rev-vdW-DF2//r2SCAN+rVV10 predicts that (cyclopentadienyl)tris(dimethylamido)hafnium adsorbed on a full inhibitor layer of methanesulfonic acid (bound by MeSO3H + OH* → CH3SO3* + H2O; 3.4 per nm²), less one molecule per cell, on a-SiO₂ with an OH site density of 4.1 sites/nm² (surface cell area 1.45 nm²) (remark: not checked against measurements; one patch of a glass that a learned potential made; the slab has a lower form) has an adsorption energy for molecular (undissociated) adsorption, negative if favorable of -0.69 eV. optB88-vdW//r2SCAN+rVV10 gives methoxo(methyl)bis(methylcyclopentadienyl)hafnium adsorbed on a full inhibitor layer of bis(dimethylamino)dimethylsilane (bound by SiMe2(NMe2)2 → SiC6H17N2* + ½ H2; 1.9 per nm²), less one molecule per cell, on clean Ru(0001) (surface cell area 1.57 nm²) (remark: not checked against measurements) an adsorption energy for molecular (undissociated) adsorption, negative if favorable of -1.31 eV. r2SCAN+rVV10 gives tetrakis(dimethylamido)zirconium adsorbed on a full inhibitor layer of acetylacetone (enol) (bound by Hacac → C5H7O2* + ½ H2; 2.7 per nm²), less one molecule per cell, on clean W(110) (surface cell area 1.48 nm²) (remark: not checked against measurements) an adsorption energy for molecular (undissociated) adsorption, negative if favorable of -0.91 eV.